Simulation summary

We ran r2SCAN on Sc2C3N6 (C2/m) and found that its calculated band gap is 2.06 eV.

When Mn2N (Pnnm) is calculated with PBEsol, the volume is 9.3 Å³/atom.

We ran PBEsol on Ti2FeIr (Fm-3m) and found that its lattice constant a is 6.028 Å, its density is 10.43 g/cm³, its mean distance to the nearest neighbour is 2.610 Å and its mean distance from Ir to its 8 nearest neighbours is 2.610 Å.

When SnWO4 (β, P213) is measured, the optical gap is 2.91 eV (powder, microcubes). When SnWO4 (I41md) is calculated with revTPSS, the calculated band gap is 0.00 eV.

When FePd2Ag (P4/mmm) is calculated with v2-sregTM, the density of states within about 0.4 eV of the Fermi level is 0.642 states/eV per atom, the spin polarisation near the Fermi level is -54.41 % and the largest spin moment on one atom is 3.073 μB.

We ran OFR2 on Hg2BiSbAs2 (Pm) (periodic 1/1 multilayer) and found that its density of states within about 0.4 eV of the Fermi level is 0.296 states/eV per atom.

We ran PET-OMat-S (machine-learned potential) on Co4Rh (I4/m) and found that its volume is 11.7 Å³/atom.

We ran SevenNet-l3i5 (machine-learned potential) on ScTiRuCo (P4mm) and found that its elastic constant C44 is 35.78 GPa, its highest zone-centre vibration of the computed cell is 338.9 cm⁻¹, its Poisson's ratio (Hill average) is 0.384, its longitudinal speed of sound in a polycrystal is 6.029 km/s, its transverse speed of sound in a polycrystal is 2.613 km/s and its elastic Debye temperature is 357.4 K.

When CaIrPtSiGe (P21/m) (periodic 2/2 multilayer) is calculated with r2SCAN, the density of states within about 0.4 eV of the Fermi level is 0.333 states/eV per atom.

When NiIrGe2 (Pmc21) (periodic 1/1 multilayer) is calculated with vdW-DF, the calculated band gap is 0.00 eV.

We ran r2SCAN on a 2D sheet of GeP (bilayer, 180° twist, P on top of Ge) and found that its ionization energy is 5.49 eV.

We ran TM on Cs2HfF4Br2 (C2/m) (remark: doubtful: it includes the strain energy of another functional's geometry) and found that its energy of formation is -2.97 eV/atom.

We ran WC on Ta3Nb3Zn2 (R-3) (periodic 2/2 multilayer) (remark: doubtful: it includes the strain energy of another functional's geometry) and found that its energy of formation is 0.03 eV/atom.

When Sr2Fe2As2N (C2/m) is calculated with MGGAC (remark: doubtful: the cells may be in different spin or electronic states, so their differences needn't come from the stated change), the density of states within about 0.4 eV of the Fermi level is 0.602 states/eV per atom.

We ran RPA@r2SCAN on Zn2C (Fm-3m) and found that its energy of formation is 0.56 eV/atom.

We ran vdW-DF-cx on SrAgIn2Sn (I4mm) (remark: doubtful: it includes the strain energy of another functional's geometry) and found that its energy of formation is -0.39 eV/atom.